First-principles data

- (100) LaRh₂P₂ surface (P4/nmm, tetragonal), 12.5 Å thin film: PBEsol surface energy 1.2 J/m2
- (110) Pd₂Al surface (I4/mmm, tetragonal), 14.5 Å thin film: r²SCAN+rVV10 surface energy 1.8 J/m2
- (112̄0) V₂GaC surface (R3̄m, rhombohedral), 5.8 Å thin film: PET-MAD-S 1.6 (machine-learned potential) surface energy 2.7 J/m2
- Y3AgAl3Ge2 (P-62m), (10-10) surface, 12.1 Å film: PET-OMat-S (machine-learned potential) surface energy 1.0 J/m2
- CdHg2Se2Te (Cmc21), (100) surface, 19.8 Å film: r2SCAN surface energy 0.1 J/m2
- (100) MgAg₈Sn₂ surface (C2/m, monoclinic), 14.6 Å thin film: HSE06 (remark: doubtful: it includes the strain energy of another functional's geometry) surface energy 0.7 J/m2
- (112̄0) Y₃Sc₂ surface (R3̄m, rhombohedral), 3.4 Å thin film: r2SCAN surface energy 1.3 J/m2
- (001) KTlCdSnTe₄ surface (I222, orthorhombic), 12.7 Å thin film: HSEsol (remark: doubtful: it includes the strain energy of another functional's geometry) surface energy 0.2 J/m2